- methylated amorphous SiO2 as a model for SiOCH, with 2.8 Si–CH3 nm⁻² and 1.4 OH nm⁻², Si3H8 adsorbed, cell footprint 1.45 nm²: ωB97M-V//r2SCAN+rVV10 (remark: not checked against measurements; one patch of a glass that a learned potential made; the slab may have a lower form) molecular adsorption energy (negative if bound) -0.57 eV